Computed values

[PBEsol on HSE06 geometries] beta-N4Si3 in P6_3/m, Tc on the Si site, charge 0, spin 1/2, about Cs symmetry, nucleus: N with 2 Si at 1.70 to 1.71 Å and 1 Tc at 1.90 Å, 1.9 Å from the atom with the most spin, mean of 2 alike: isotropic part of the nitrogen-14 hyperfine tensor = -0.27 MHz, nitrogen-14 anisotropic hyperfine parameter (A∥ − a)/2 = 5.38 MHz, ¹⁴N NQCC = -1.25 MHz, Voronoi spin population of the atom = 0.107 electrons
[r2SCAN on HSE06 geometries] wurtzite AlN in P6_3mc, defect pair of an interstitial H atom and Ti on the Al site, charge +1, spin 1/2, about Cs symmetry, nucleus: N with 1 H at 1.03 Å, 3 Al at 1.96 to 1.98 Å and 1 Ti at 2.14 Å, 2.14 Å from the atom with the most spin (remark: this charge is never the stable one; in a test radical the isotropic part was over 25% off the all-electron value): isotropic part of the nitrogen-14 hyperfine tensor = -0.77 MHz, nitrogen-14 anisotropic hyperfine parameter (A∥ − a)/2 = 1.07 MHz
[PBEsol on HSE06 geometries] wurtzite GaN, defect pair of In on the Ga site and Fe on the Ga site, charge 0, spin 5/2, about Cs symmetry, nucleus: N with 2 Ga at 1.93 Å, 1 Fe at 1.95 Å and 1 In at 2.10 Å, 1.95 Å from the atom with the most spin: isotropic part of the nitrogen-14 hyperfine tensor = 5.37 MHz, nitrogen-14 anisotropic hyperfine parameter (A∥ − a)/2 = 0.84 MHz, ¹⁴N NQCC = -0.66 MHz, Voronoi spin population of the atom = 0.215 electrons
[PBEsol on HSE06 geometries] zincblende BN, defect pair of the N vacancy and Si on the B site, charge -1, spin 1/2, about C1 symmetry, nucleus: N with 4 B at 1.55 to 1.58 Å, 1.55 Å from the atom with the most spin: isotropic part of the nitrogen-14 hyperfine tensor = 9.60 MHz, nitrogen-14 anisotropic hyperfine parameter (A∥ − a)/2 = 2.18 MHz, Voronoi spin population of the atom = 0.037 electrons